{"compound": "Ag2AuSn", "space_group": "P3m1", "method": "DFT (PBEsol)", "D(E) averaged from about 0.4 eV below to about 0.4 eV above E_F [states/eV per atom]": 0.314}
{"compound": "orthorhombic TaTeS3", "space_group": "Ama2", "method": "DFT (PBEsol)", "theoretical density [g cm⁻³]": 5.279, "average nearest-neighbor distance ⟨d_NN⟩ [Å]": 2.472, "a [Å]": 6.391, "cell parameter along the b axis [Å]": 8.586, "length of lattice vector c [Å]": 9.279, "average nearest-neighbor distance around S (CN = 3) [Å]": 2.515}
{"compound": "cubic NbCo2", "space_group": "Fd-3m", "expt.": "formation enthalpy = -13.7 kcal/mol (298 K)", "method": "DFT (PBEsol)", "formation energy per atom [eV per atom]": -0.20}
{"compound": "hexagonal TiS", "space_group": "P63/mmc", "expt.": "a = 3.299, c = 6.38 Å (NiAs type, 298 K), density = 4.46 g/cm³", "method": "DFT (r2SCAN)", "a [Å]": 3.268, "length of lattice vector c [Å]": 6.426, "theoretical density [g cm⁻³]": 4.467, "average nearest-neighbor distance ⟨d_NN⟩ [Å]": 2.478, "average nearest-neighbor distance around Ti (CN = 6) [Å]": 2.478}
{"compound": "orthorhombic GeSeS", "space_group": "Pmmn", "system": "4/4 SL", "method": "evGW0@r²SCAN", "calculated band gap E_g [eV]": 1.42}
{"compound": "orthorhombic Ta5V5Ru2", "space_group": "Pmmm", "system": "1/1 SL", "method": "hybrid DFT (HSE06)", "D(E) averaged from about 0.4 eV below to about 0.4 eV above E_F [states/eV per atom]": 0.728}
{"compound": "rhombohedral SrCeN2", "space_group": "R-3m", "method": "DFT (r2SCAN)", "remark": "doubtful", "effective mass of electrons [m₀]": 6.96}
{"compound": "monoclinic Ba2Mg2BiSbH2", "space_group": "P21/m", "system": "2/2 SL", "method": "hybrid DFT (HSE06)", "theoretical density [g cm⁻³]": 5.226, "average nearest-neighbor distance ⟨d_NN⟩ [Å]": 2.789, "a [Å]": 9.351, "cell parameter along the b axis [Å]": 4.677, "length of lattice vector c [Å]": 9.531, "β (conventional cell) [degrees]": 90.00}